First-principles data

the gas-phase reaction Ge(NH2)(NMe2)3 → Ge(NH2)(NMe2)2 + NMe2 was studied in r2SCAN-D4//PBE0-D3(BJ) (remark: not checked against measurements), where its bond-breaking enthalpy at 298 K equals 262.2 kJ/mol.
the gas-phase reaction Ti(iBu)(NMe2)3 → Ti(NMe2)3 + iBu was studied in CCSD(T)//PBE0-D3(BJ), where its bond-breaking enthalpy at 298 K equals 275.7 kJ/mol.
the gas-phase reaction RhCp(CO)(PEt3) → RhCp(PEt3) + CO was studied in ωB97M(2)//PBE0-D3(BJ) (remark: not checked against measurements; a ground state's spin is unsure), where its bond-breaking enthalpy at 298 K equals 246.7 kJ/mol.
the gas-phase reaction Co(SiH3)(CO)4 → Co(CO)4 + SiH3 was studied in CCSD(T)//PBE0-D3(BJ) (remark: not checked against measurements; a large T1 diagnostic), where its bond-breaking enthalpy at 298 K equals 250.9 kJ/mol.
the gas-phase reaction Ge(NH2)2(NMe2)2 → Ge(NH2)2(NMe2) + NMe2 was studied in ωB97M-V//PBE0-D3(BJ) (remark: not checked against measurements), where its bond-breaking enthalpy at 298 K equals 306.4 kJ/mol, its reaction Gibbs energy, ΔrG, at T = 298 K and p = 1 bar equals 245 kJ/mol, its reaction Gibbs energy, ΔrG, at T = 500 K and p = 1 bar equals 202 kJ/mol and its reaction Gibbs energy, ΔrG, at T = 700 K and p = 1 bar equals 161 kJ/mol.
Within r2SCAN-D4//PBE0-D3(BJ), the gas-phase reaction OsO4 → OsO3 + O (remark: not checked against measurements) is found to have a bond-breaking enthalpy at 298 K of 490.0 kJ/mol.
the gas-phase reaction Ta(OEt)5 → Ta(OEt)4 + OEt was studied in ωB97M-V//PBE0-D3(BJ) (remark: not checked against measurements), where its bond-breaking enthalpy at 298 K equals 428.8 kJ/mol, its reaction Gibbs energy, ΔrG, at T = 298 K and p = 1 bar equals 363 kJ/mol, its reaction Gibbs energy, ΔrG, at T = 500 K and p = 1 bar equals 317 kJ/mol and its reaction Gibbs energy, ΔrG, at T = 700 K and p = 1 bar equals 272 kJ/mol.
Within r2SCAN-D4//PBE0-D3(BJ), the gas-phase reaction V(O)H3 → V(O)H2 + H (remark: not checked against measurements) is found to have a bond-breaking enthalpy at 298 K of 223.8 kJ/mol.
the gas-phase reaction GaH2(SiH3) → GaH(SiH3) + H was studied in PBE0-D3(BJ) (remark: not checked against measurements), where its bond-breaking enthalpy at 298 K equals 313.6 kJ/mol and its reaction entropy change at 298 K, 1 bar equals 111 J/(mol K).
the gas-phase reaction Fe(acac)3 → Fe(acac)2 + acac (acac: acetylacetonato) was studied in PBE0-D3(BJ) (remark: not checked against measurements; a ground state's spin is unsure), where its bond-breaking enthalpy at 298 K equals 200.1 kJ/mol and its reaction entropy change at 298 K, 1 bar equals 198 J/(mol K).
the gas-phase reaction HfF4(AsH3) → HfF4 + AsH3 was studied in ωB97M(2)//PBE0-D3(BJ) (remark: not checked against measurements), where its bond-breaking enthalpy at 298 K equals 33.6 kJ/mol.
Within ωB97M-V//PBE0-D3(BJ), the gas-phase reaction InH3(NHMe2) → InH3 + HNMe2 (remark: this method missed its lab check) is found to have a bond-breaking enthalpy at 298 K of 88.5 kJ/mol, a reaction Gibbs energy, ΔrG, at T = 298 K and p = 1 bar of 48 kJ/mol, a reaction Gibbs energy, ΔrG, at T = 500 K and p = 1 bar of 19 kJ/mol and a reaction Gibbs energy, ΔrG, at T = 700 K and p = 1 bar of -8 kJ/mol.
Within r2SCAN-D4//PBE0-D3(BJ), the gas-phase reaction AsH2 → AsH + H is found to have a bond-breaking enthalpy at 298 K of 290.5 kJ/mol.
the gas-phase reaction Cr(CO)5(PF3) → Cr(CO)5 + PF3 was studied in PBE0-D3(BJ) (remark: this method missed its lab check), where its bond-breaking enthalpy at 298 K equals 174.6 kJ/mol and its reaction entropy change at 298 K, 1 bar equals 164 J/(mol K).
the gas-phase reaction NbO(OEt)3 → NbO(OEt)2 + OEt was studied in r2SCAN-D4//PBE0-D3(BJ) (remark: not checked against measurements), where its bond-breaking enthalpy at 298 K equals 432.2 kJ/mol.
the gas-phase reaction BMe3(C2H4) → BMe3 + C2H4 was studied in ωB97M-V//PBE0-D3(BJ) (remark: this method missed its lab check; a ligand is only loosely held), where its bond-breaking enthalpy at 298 K equals 4.3 kJ/mol, its reaction Gibbs energy, ΔrG, at T = 298 K and p = 1 bar equals -26 kJ/mol, its reaction Gibbs energy, ΔrG, at T = 500 K and p = 1 bar equals -51 kJ/mol and its reaction Gibbs energy, ΔrG, at T = 700 K and p = 1 bar equals -75 kJ/mol.